Simulation summary

Hf3O (R-3c) by GGA-PBEsol -> density ρ 13.66 g/cm³, decomposition energy (negative if stable) -10 meV atom⁻¹, DOS at E<sub>F</sub> 0.28 per eV per atom
CaMgFeTe3 (Pm) by r²SCAN -> V/N 29.0 Å³/atom